| crystal | system | theory | remark | core-level Zr 3d5/2 binding-energy shift (relative to the substrate's own line) [eV] | initial-state part of the Zr 3d5/2 shift (relative to the substrate's own line) [eV] | final-state (screening) part of the Zr 3d5/2 shift (relative to the substrate's own line) [eV] |
|---|---|---|---|---|---|---|
| hydroxylated monoclinic ZrO2(-111), with 4.5 bridging OH per nm² | surface Zr atom (bonded to 6 O, and to O of the adsorbate; 1.6 Å below the adsorbate-free surface's top heavy atom) beside reacted tBuCOOH (split into C5H9O2 (on Zr) and H (on O)), coverage 0.75 per nm² | r2SCAN ΔSCF on r2SCAN+rVV10 geometries | its lab check passed, but had no case like this; other products may be lower; less sure for a transition metal in a compound | -0.02 | -0.15 | 0.13 |